DFT results

[PBE] Sc2CuSnN4 (P-6m2): energy of formation = -0.49 eV/atom
[LDA] hexagonal FPW (P-6m2, No. 187) (remark: doubtful: it includes the strain energy of another functional's geometry): energy of formation = -0.52 eV/atom